DFT results

Calculations on HgSSeZn (P3m1) (-1.5% biaxial strain in the (10-10) plane) with rVV10+U (remark: doubtful: the gap is so narrow that the bands may be crossed or inverted) yield a calculated band gap E_g of 0.1 eV. Calculations on AgHg2InSe4 (P1) with GAM yield a ΔE vs. I-42m order of 4.794 meV atom⁻¹. With r²SCAN+D3(BJ), we obtain for tetragonal BiOI (P4/nmm) a calculated band gap E_g of 1.8 eV. In experiments on it, the band gap is 1.77 eV. Calculations on Au2Ga2Pt3 (R-3m) with PET-OMat-S (machine-learned potential) yield a cell volume per atom of 17 Å³ per atom. Calculations on In2Ni5 (Cccm) (+3% biaxial strain in the (001) plane) with TM yield a calculated band gap E_g of 0.0 eV. With r²SCAN, we obtain for TiIr2 (Cmmm) a lattice parameter a of 3.869 Å, a b-axis lattice constant of 11.89 Å, a unit cell dimension c of 3.787 Å, a theoretical density of 16.48 g/cm^3, an average nearest-neighbor distance ⟨d_NN⟩ of 2.674 Å and a minimum pair distance r_min around Ir sites of 2.648 Å. With PET-OMAD-S (machine-learned potential), we obtain for Y3Sb2Se (Immm) an E_form of -1.4 eV atom⁻¹. With HSE, we obtain for arsenopyrite-type rhodium diantimonide (remark: doubtful: the gap is so narrow that the bands may be crossed or inverted) a calculated E_g^dir of 0.325 eV. Calculations on scheelite SrWO4 (I41/a) with DD-RSH-CAM yield a calculated band gap E_g of 7.8 eV. Calculations on AsGa2P3Sb2 (P3m1) with GGA-PBEsol yield a density of electronic states g(E) within roughly 0.2 eV on either side of the Fermi level of 0.354 states/eV per atom. Calculations on CoIrMnSn (F-43m) (+2% uniaxial strain along [110]) with r²SCAN yield a density of electronic states g(E) within roughly 0.2 eV on either side of the Fermi level of 0.277 states/eV per atom, a mean Fermi velocity ⟨v_F⟩ of 6.406 10⁵ m/s, a spin polarization near the Fermi level of 57.51 % and a largest local magnetic moment (spin contribution) of 3.660 μ_B. With HSE, we obtain for RuAl2 (I4/mmm) (-1.5% biaxial strain in the (100) plane) a total energy per atom referenced to zero strain of 7.259 meV atom⁻¹ and an avg. in-plane stress (+ = tension) of -5.773 GPa. With MS2, we obtain for V3W2Al (P4/mmm) a density of electronic states g(E) within roughly 0.2 eV on either side of the Fermi level of 0.742 states/eV per atom. With PET-OMat-S (machine-learned potential), we obtain for CuNi3S4 (P-43m) a bulk modulus B_0 of 41 GPa. Calculations on Bi2LiNaTe4 (P2/m) with GGA-PBEsol yield a Hill shear modulus of 18.20 GPa, a Young's modulus (Voigt–Reuss–Hill average) of 45.72 GPa, a Poisson's ratio from the Hill-averaged bulk and shear moduli of 0.256, a polycrystalline longitudinal elastic wave velocity v_l of 2.912 km/s and a polycrystalline shear wave velocity of 1.667 km/s. With LMBJ, we obtain for AgClSrTe (P4/nmm) an electron band mass of 0.31 m_0. Calculations on AgAuSc (P4/mmm) with LDA yield a calculated band gap E_g of 0.0 eV. Calculations on Zr2Si (I4/mmm) with HISS yield a calculated band gap E_g of 0.0 eV. In the lab, Zr2Si (tetragonal, I4/mcm) shows a band gap of 0 eV (metallic, no gap). With GGA-PBEsol, we obtain for AgPd2Sr2 (C2/c) a polycrystalline shear wave velocity of 1.802 km/s and an elastic-constant Debye temperature T_D of 209.8 K. With GGA-PBEsol, we obtain for AsBa2BiCu (Cmc21) an E_form of -0.7 eV atom⁻¹. Calculations on Au7Zn2 (P-31m) with SevenNet-l3i5 (machine-learned potential) yield a Hill shear modulus of 7.99 GPa, a Young's modulus (Voigt–Reuss–Hill average) of 23.45 GPa, an elastic stiffness c11 of 114.7 GPa, an elastic stiffness c12 of 111.6 GPa, an elastic stiffness c13 of 114.1 GPa and an elastic stiffness c33 of 186.6 GPa. Calculations on Au2LiMn (Fm-3m) with GGA-PBEsol yield a cell volume per atom of 15 Å³ per atom. With rVV10, we obtain for C30H10F6N2O4S2 (P21/c) (at 2 GPa) a softest optical mode frequency at q = 0 (negative if unstable) of 44.22 1/cm. With MACE-MPA-0 (machine-learned potential), we obtain for NiTa3 (Pm-3n) an E_form of -0.1 eV atom⁻¹.